Calculated properties

Formula  Space group  System  Theory  Remark  E$_b$ of interstitial Br to the vacancy (no ZPE, E$_b$ > 0 for attraction) [eV]  Interstitial Br–vacancy binding energy including zero-point energy (positive = attractive) [eV]
cubic platinum dialuminide  Fm$\bar{3}$m  bound Br–vacancy pair, with the vacancy on the Al site,, Br coordinated by 4 Pt and 6 Al  r²SCAN  not checked against measurements; the lowest interstitial has a host atom off its site, which may take a high barrier to reach; in the undisturbed crystal it would dissolve less, bind to vacancies much more strongly and perhaps move faster  0.95  0.95